r²SCAN+rVV10 predicts that BaNiCu [P21/m, No. 11] has a 44 component of the elastic stiffness tensor in Voigt notation of 2.9 GPa, a 55 component of the elastic stiffness tensor in Voigt notation of 6.7 GPa, a 66 component of the elastic stiffness tensor in Voigt notation of 21.0 GPa, a 15 component of the elastic stiffness tensor in Voigt notation of 1.9 GPa, a 25 component of the elastic stiffness tensor in Voigt notation of -1.2 GPa and a 35 component of the elastic stiffness tensor in Voigt notation of -0.1 GPa.

r²SCAN+rVV10 predicts that C8H6Br4 [P-1, No. 2] has a 45 component of the elastic stiffness tensor in Voigt notation of -0.7 GPa, a 46 component of the elastic stiffness tensor in Voigt notation of 0.8 GPa and a 56 component of the elastic stiffness tensor in Voigt notation of 2.2 GPa.

DFT (r2SCAN) predicts that YMgNi [C2/m] has a 11 component of the elastic stiffness tensor in Voigt notation of 85.9 GPa, a 12 component of the elastic stiffness tensor in Voigt notation of 56.6 GPa, a 13 component of the elastic stiffness tensor in Voigt notation of 44.8 GPa, a 22 component of the elastic stiffness tensor in Voigt notation of 85.8 GPa, a 23 component of the elastic stiffness tensor in Voigt notation of 63.6 GPa and a 33 component of the elastic stiffness tensor in Voigt notation of 81.2 GPa.

DFT (r2SCAN) gives Ta4MoRh [P4/mmm] a 11 component of the elastic stiffness tensor in Voigt notation of 328 GPa, a 12 component of the elastic stiffness tensor in Voigt notation of 217 GPa, a 13 component of the elastic stiffness tensor in Voigt notation of 177 GPa, a 33 component of the elastic stiffness tensor in Voigt notation of 325 GPa, a 44 component of the elastic stiffness tensor in Voigt notation of 86.9 GPa and a 66 component of the elastic stiffness tensor in Voigt notation of 84.6 GPa.

DFT (r2SCAN) predicts that K4P2S6·4H2O [P21/c, No. 14] has a 44 component of the elastic stiffness tensor in Voigt notation of 11.1 GPa, a 55 component of the elastic stiffness tensor in Voigt notation of 11.8 GPa, a 66 component of the elastic stiffness tensor in Voigt notation of 9.5 GPa, a 15 component of the elastic stiffness tensor in Voigt notation of -2.0 GPa, a 25 component of the elastic stiffness tensor in Voigt notation of 4.1 GPa and a 35 component of the elastic stiffness tensor in Voigt notation of -0.4 GPa.

DFT (r2SCAN) gives LaZrNbN3 [P21/m, No. 11] a 11 component of the elastic stiffness tensor in Voigt notation of 447 GPa, a 12 component of the elastic stiffness tensor in Voigt notation of 117 GPa, a 13 component of the elastic stiffness tensor in Voigt notation of 123 GPa, a 22 component of the elastic stiffness tensor in Voigt notation of 348 GPa, a 23 component of the elastic stiffness tensor in Voigt notation of 145 GPa and a 33 component of the elastic stiffness tensor in Voigt notation of 396 GPa.

DFT (r2SCAN) predicts that Ca3Pd4In2 [C2/m, No. 12] has a 46 component of the elastic stiffness tensor in Voigt notation of 3.6 GPa.

r²SCAN+rVV10 predicts that LaGaSe2 [Pmc21] has a 44 component of the elastic stiffness tensor in Voigt notation of 37.3 GPa, a 55 component of the elastic stiffness tensor in Voigt notation of 52.1 GPa and a 66 component of the elastic stiffness tensor in Voigt notation of 44.8 GPa.

DFT (r2SCAN) predicts that SrScAu4Zn2 [R-3m, No. 166] has a 11 component of the elastic stiffness tensor in Voigt notation of 128 GPa, a 12 component of the elastic stiffness tensor in Voigt notation of 74.2 GPa, a 13 component of the elastic stiffness tensor in Voigt notation of 52.8 GPa, a 33 component of the elastic stiffness tensor in Voigt notation of 78.5 GPa, a 44 component of the elastic stiffness tensor in Voigt notation of 26.4 GPa and a 14 component of the elastic stiffness tensor in Voigt notation of -11.7 GPa.

DFT (r2SCAN) predicts that Na3Mg2RuO6 [C2/m, No. 12] has a 44 component of the elastic stiffness tensor in Voigt notation of 61.1 GPa, a 55 component of the elastic stiffness tensor in Voigt notation of 62.3 GPa, a 66 component of the elastic stiffness tensor in Voigt notation of 92.1 GPa, a 15 component of the elastic stiffness tensor in Voigt notation of -3.2 GPa, a 25 component of the elastic stiffness tensor in Voigt notation of 5.3 GPa and a 35 component of the elastic stiffness tensor in Voigt notation of 0.6 GPa.

DFT (r2SCAN) predicts that BaSrBiSbO6 [P-1, No. 2] has a 45 component of the elastic stiffness tensor in Voigt notation of -3.7 GPa, a 46 component of the elastic stiffness tensor in Voigt notation of 6.5 GPa and a 56 component of the elastic stiffness tensor in Voigt notation of -1.3 GPa.

DFT (r2SCAN) predicts that Zr3Ir2PdZnGa2 [Amm2, No. 38] has a 44 component of the elastic stiffness tensor in Voigt notation of 69.9 GPa, a 55 component of the elastic stiffness tensor in Voigt notation of 88.5 GPa and a 66 component of the elastic stiffness tensor in Voigt notation of 85.1 GPa.

DFT (r2SCAN) predicts that ZrMn2Ni9 [P4/mmm] has a 11 component of the elastic stiffness tensor in Voigt notation of 265 GPa, a 12 component of the elastic stiffness tensor in Voigt notation of 140 GPa, a 13 component of the elastic stiffness tensor in Voigt notation of 145 GPa, a 33 component of the elastic stiffness tensor in Voigt notation of 254 GPa, a 44 component of the elastic stiffness tensor in Voigt notation of 120 GPa and a 66 component of the elastic stiffness tensor in Voigt notation of 120 GPa.

DFT (r2SCAN) gives In2Ga [I4/mcm, No. 140] a 11 component of the elastic stiffness tensor in Voigt notation of 51.7 GPa, a 12 component of the elastic stiffness tensor in Voigt notation of 41.5 GPa, a 13 component of the elastic stiffness tensor in Voigt notation of 43.7 GPa, a 33 component of the elastic stiffness tensor in Voigt notation of 50.7 GPa, a 44 component of the elastic stiffness tensor in Voigt notation of 4.6 GPa and a 66 component of the elastic stiffness tensor in Voigt notation of 5.8 GPa.

DFT (r2SCAN) gives MoNiP8 [P-31c, No. 163] a 11 component of the elastic stiffness tensor in Voigt notation of 294 GPa, a 12 component of the elastic stiffness tensor in Voigt notation of 67.1 GPa, a 13 component of the elastic stiffness tensor in Voigt notation of 71.9 GPa, a 33 component of the elastic stiffness tensor in Voigt notation of 299 GPa, a 44 component of the elastic stiffness tensor in Voigt notation of 125 GPa and a 15 component of the elastic stiffness tensor in Voigt notation of 34.4 GPa.

DFT (r2SCAN) gives Ti2NiPd [Pm] a 11 component of the elastic stiffness tensor in Voigt notation of 253 GPa, a 12 component of the elastic stiffness tensor in Voigt notation of 118 GPa, a 13 component of the elastic stiffness tensor in Voigt notation of 95.1 GPa, a 22 component of the elastic stiffness tensor in Voigt notation of 251 GPa, a 23 component of the elastic stiffness tensor in Voigt notation of 147 GPa and a 33 component of the elastic stiffness tensor in Voigt notation of 261 GPa.

DFT (r2SCAN) gives DyNi2P2 [I4/mmm, No. 139] a 11 component of the elastic stiffness tensor in Voigt notation of 289 GPa, a 12 component of the elastic stiffness tensor in Voigt notation of 73.6 GPa, a 13 component of the elastic stiffness tensor in Voigt notation of 113 GPa, a 33 component of the elastic stiffness tensor in Voigt notation of 262 GPa, a 44 component of the elastic stiffness tensor in Voigt notation of 116 GPa and a 66 component of the elastic stiffness tensor in Voigt notation of 66.9 GPa.

r²SCAN+rVV10 gives C8H10Cl2N6Zn [C2/c, No. 15] a 44 component of the elastic stiffness tensor in Voigt notation of 2.1 GPa, a 55 component of the elastic stiffness tensor in Voigt notation of 10.1 GPa, a 66 component of the elastic stiffness tensor in Voigt notation of 0.0 GPa, a 15 component of the elastic stiffness tensor in Voigt notation of -1.0 GPa, a 25 component of the elastic stiffness tensor in Voigt notation of -3.9 GPa and a 35 component of the elastic stiffness tensor in Voigt notation of 4.0 GPa.

DFT (r2SCAN) predicts that NiAlGe [F-43m, No. 216] has a 11 component of the elastic stiffness tensor in Voigt notation of 200 GPa, a 12 component of the elastic stiffness tensor in Voigt notation of 105 GPa and a 44 component of the elastic stiffness tensor in Voigt notation of 68.8 GPa.

DFT (r2SCAN) predicts that MgSeO3 [Pnma, No. 62] has a 44 component of the elastic stiffness tensor in Voigt notation of 68.4 GPa, a 55 component of the elastic stiffness tensor in Voigt notation of 23.4 GPa and a 66 component of the elastic stiffness tensor in Voigt notation of 25.8 GPa.

DFT (r2SCAN) predicts that Sr2Ir2Si2B [C2/m, No. 12] has a 11 component of the elastic stiffness tensor in Voigt notation of 171 GPa, a 12 component of the elastic stiffness tensor in Voigt notation of 46.5 GPa, a 13 component of the elastic stiffness tensor in Voigt notation of 15.5 GPa, a 22 component of the elastic stiffness tensor in Voigt notation of 183 GPa, a 23 component of the elastic stiffness tensor in Voigt notation of 49.5 GPa and a 33 component of the elastic stiffness tensor in Voigt notation of 99.6 GPa.

r²SCAN+rVV10 predicts that MnGa2Te3S [P1] has a 44 component of the elastic stiffness tensor in Voigt notation of 28.4 GPa, a 55 component of the elastic stiffness tensor in Voigt notation of 28.7 GPa, a 66 component of the elastic stiffness tensor in Voigt notation of 24.5 GPa, a 14 component of the elastic stiffness tensor in Voigt notation of 1.8 GPa, a 15 component of the elastic stiffness tensor in Voigt notation of -5.9 GPa and a 16 component of the elastic stiffness tensor in Voigt notation of 5.7 GPa.

DFT (r2SCAN) predicts that Hf5N4 [I4/m, No. 87] has a 11 component of the elastic stiffness tensor in Voigt notation of 430 GPa, a 12 component of the elastic stiffness tensor in Voigt notation of 134 GPa, a 13 component of the elastic stiffness tensor in Voigt notation of 166 GPa, a 33 component of the elastic stiffness tensor in Voigt notation of 381 GPa, a 44 component of the elastic stiffness tensor in Voigt notation of 121 GPa and a 66 component of the elastic stiffness tensor in Voigt notation of 154 GPa.

DFT (r2SCAN) gives BaPdZn [P63/mmc, No. 194] a 11 component of the elastic stiffness tensor in Voigt notation of 78.1 GPa, a 12 component of the elastic stiffness tensor in Voigt notation of 50.6 GPa, a 13 component of the elastic stiffness tensor in Voigt notation of 32.2 GPa, a 33 component of the elastic stiffness tensor in Voigt notation of 56.3 GPa and a 44 component of the elastic stiffness tensor in Voigt notation of 21.5 GPa.

DFT (r2SCAN) predicts that Sc12Ni6Pt [Im-3] has a 11 component of the elastic stiffness tensor in Voigt notation of 118 GPa, a 12 component of the elastic stiffness tensor in Voigt notation of 73.4 GPa and a 44 component of the elastic stiffness tensor in Voigt notation of 23.1 GPa.

r²SCAN+rVV10 predicts that Tl2PbHfSe4 [C2/c, No. 15] has a 11 component of the elastic stiffness tensor in Voigt notation of 73.5 GPa, a 12 component of the elastic stiffness tensor in Voigt notation of 22.8 GPa, a 13 component of the elastic stiffness tensor in Voigt notation of 32.7 GPa, a 22 component of the elastic stiffness tensor in Voigt notation of 82.7 GPa, a 23 component of the elastic stiffness tensor in Voigt notation of 34.1 GPa and a 33 component of the elastic stiffness tensor in Voigt notation of 63.0 GPa.

DFT (r2SCAN) predicts that Ag2Au5Al2 [C2/m] has a 46 component of the elastic stiffness tensor in Voigt notation of -7.9 GPa.

DFT (r2SCAN) predicts that Sc2FeC2 [C2/m, No. 12] has a 44 component of the elastic stiffness tensor in Voigt notation of 41.1 GPa, a 55 component of the elastic stiffness tensor in Voigt notation of 78.6 GPa, a 66 component of the elastic stiffness tensor in Voigt notation of 66.7 GPa, a 15 component of the elastic stiffness tensor in Voigt notation of 11.1 GPa, a 25 component of the elastic stiffness tensor in Voigt notation of -12.8 GPa and a 35 component of the elastic stiffness tensor in Voigt notation of 18.9 GPa.

DFT (r2SCAN) gives HfNi5P2 [Immm, No. 71] a 44 component of the elastic stiffness tensor in Voigt notation of 54.7 GPa, a 55 component of the elastic stiffness tensor in Voigt notation of 101 GPa and a 66 component of the elastic stiffness tensor in Voigt notation of 80.9 GPa.

DFT (r2SCAN) gives LaYIrZn [F-43m, No. 216] a 11 component of the elastic stiffness tensor in Voigt notation of 133 GPa, a 12 component of the elastic stiffness tensor in Voigt notation of 66.5 GPa and a 44 component of the elastic stiffness tensor in Voigt notation of 25.0 GPa.

DFT (r2SCAN) gives Nd2WO6 [P212121, No. 19] a 11 component of the elastic stiffness tensor in Voigt notation of 214 GPa, a 12 component of the elastic stiffness tensor in Voigt notation of 95.0 GPa, a 13 component of the elastic stiffness tensor in Voigt notation of 106 GPa, a 22 component of the elastic stiffness tensor in Voigt notation of 206 GPa, a 23 component of the elastic stiffness tensor in Voigt notation of 86.9 GPa and a 33 component of the elastic stiffness tensor in Voigt notation of 200 GPa.

DFT (r2SCAN) gives FePd6Au [P4/mmm] a 11 component of the elastic stiffness tensor in Voigt notation of 223 GPa, a 12 component of the elastic stiffness tensor in Voigt notation of 163 GPa, a 13 component of the elastic stiffness tensor in Voigt notation of 155 GPa, a 33 component of the elastic stiffness tensor in Voigt notation of 228 GPa, a 44 component of the elastic stiffness tensor in Voigt notation of 76.3 GPa and a 66 component of the elastic stiffness tensor in Voigt notation of 85.8 GPa.